{"compound": "single Cu adatom at an Ta-substituted B-type step of Cu(111), with every second edge atom replaced by Ta", "method": "transition-state theory on RPBE with r²SCAN+rVV10's prefactor", "remark": "the same calculation in r2SCAN+rVV10 missed its lab check on barriers; the adatom is metastable, as it's lower once it enters or rearranges the surface; the added element's arrangement is assumed; only a scale, as the barrier is under 3 kT", "hopping rate per path for step descent at 250 °C [s⁻¹]": 2e+11, "hopping rate per path for step descent at 400 °C [s⁻¹]": 3.5e+11}